DFT results

Crystal & Space group & System & Method & Remark & Result \\
\hline
Hf$_{9}$AlSi$_{4}$ & Fmmm, no. 69 & - & r²SCAN & - & average volume per atom 18.5 Å³/atom \\
RhPt & R-3m & - & r²SCAN & - & average volume per atom 14.5 Å³/atom \\
AgCSO$_{3}$F$_{3}$ & R-3, no. 148 & - & r²SCAN+rVV10 & - & bulk modulus B 17 GPa \\
Sc$_{2}$Ti$_{3}$B$_{2}$C$_{4}$ & P6$_{3}$/mmc, no. 194 & - & r²SCAN & - & bulk modulus B 211 GPa \\
Ni$_{6}$TiO$_{8}$ & Cmcm, no. 63 & - & HSE & - & average volume per atom 9.7 Å³/atom \\
Hf$_{4}$Fe$_{4}$Ge$_{7}$ & I4/mmm, no. 139 & neutral Fe vacancy, Fe-rich chemical potentials & r²SCAN & - & defect formation enthalpy ΔH$_{f}$ 1.01 eV \\
Sm$_{2}$Ge$_{2}$O$_{7}$ & P4$_{1}$2$_{1}$2, no. 92 & - & r²SCAN & - & mass density 6.11 g/cc; E$_{hull}$ (compound itself excluded from the hull) -25 meV per atom \\
NiSi$_{2}$B$_{29}$As$_{31}$ & Cm, no. 8 & - & r²SCAN & - & mass density 5.19 g/cc; energy of cohesion 4.56 eV per atom \\
LiTlBa$_{2}$Mg$_{4}$W$_{2}$O$_{8}$(PO$_{4}$)$_{4}$ & R3, no. 146 & - & r²SCAN & - & bulk modulus B 59 GPa \\
NaPb$_{14}$GdTe$_{24}$(-121) & P1, no. 1 & - & r²SCAN & perhaps lowered by a distortion & surface energy 0.22 J/m² \\
ThOS & P2$_{1}$3, no. 198 & - & r²SCAN+rVV10 & - & shear modulus μ 37 GPa; Young's modulus E 100 GPa \\
KRh$_{4}$Zn$_{2}$As$_{2}$ & P4/mmm, no. 123 & - & r²SCAN & - & net magnetic moment μ 0.00 μB/atom \\
Ag2CdGeS4 & Pc & (101) surface & r²SCAN+rVV10 & - & surface energy 0.54 J/m² \\
CoTi3TaO10 & P-1 & - & r²SCAN+U & - & average volume per atom 11.7 Å³/atom \\
TiRuOsAl & F-43m & - & r²SCAN & - & mass density 10.87 g/cc; energy of cohesion 6.42 eV per atom; D(E$_{F}$) 0.786 per eV per atom \\
Li3Ta8Ir8Al3Sn5 & Pmm2 & - & r²SCAN & - & shear modulus μ 93 GPa; Young's modulus E 240 GPa \\